Simulation summary

| Crystal | Space group | System | Theory | Remark | Formation energy [eV] |
|---|---|---|---|---|---|
| InSnBi | P3m1 | neutral vacant Sn site, 27-atom supercell, referenced to the pure elements | HSE06 | doubtful: it includes the strain energy of another functional's geometry | 0.0 |
| Ti₆Rh₇Al₁₆ | Fm-3m | neutral Rh on the Ti site, 29-atom supercell, referenced to the pure elements | LDA | doubtful: it includes the strain energy of another functional's geometry | -0.1 |
| Nb11W5 | Pm-3m | neutral C interstitial, 32-atom cell, W-rich | optB88-vdW | doubtful: it includes the strain energy of another functional's geometry | -0.4 |
| Ta₂SnSe₄ | Cm | neutral vacant Se site (3-fold site), 35-atom supercell, referenced to the pure elements | BEEF-vdW | doubtful: it includes the strain energy of another functional's geometry | 2.1 |
| Pt₄GaSn | P4/mmm | neutral vacant Sn site, 24-atom supercell, referenced to the pure elements | MACE-MPA-0 (machine-learned potential) | - | 3.5 |
| BeO | P63/m | neutral H interstitial, 36-atom cell, Be-rich | HSE06 | - | 2.6 |
| Y₆CSe₅ | C2/m | neutral vacant Se site (site 2 of 3), 36-atom supercell, referenced to the pure elements | PBEsol | - | 4.1 |
| CaAuZn₂Ge | I4mm | neutral Ca on the Au site, 25-atom supercell, referenced to the pure elements | r2SCAN | - | 2.2 |
| Mn4FeGe3 | P-31m | neutral Mn interstitial, 32-atom cell, from the pure elements | MACE-MPA-0 (machine-learned potential) | - | 0.6 |
| TaWN | P31m | neutral N vacancy (site 2 of 2), 27-atom cell, from the pure elements | LAK | doubtful: it includes the strain energy of another functional's geometry | 1.6 |
| TaNb₂W₅ | I4/mmm | neutral vacant W site (next to 4 Nb, 2 Ta and 2 W), 32-atom supercell, referenced to the pure elements | PBEsol | - | 3.6 |
| VCuGa2 | P4/mmm | neutral Cu vacancy, 32-atom cell, from the pure elements | r2SCAN+SOC | - | 0.8 |
| RbK2I3 | P-3m1 | neutral Rb vacancy, 24-atom cell, from the pure elements | r2SCAN+D3(BJ)-ATM | - | 4.9 |
| Mg₄Pt₂Ag | R-3m | neutral native Ag interstitial, 28-atom supercell, referenced to the pure elements | vdW-DF2 | doubtful: it includes the strain energy of another functional's geometry | 0.4 |
| AgAl5 | P3m1 | neutral B interstitial, 48-atom cell, Al-rich | LDA | doubtful: it includes the strain energy of another functional's geometry | 0.9 |
| tetragonal germanium phosphide | - | neutral interstitial H atom, P-rich environment, 32 atoms per supercell | PET-OMat-S (machine-learned potential) | - | 0.7 |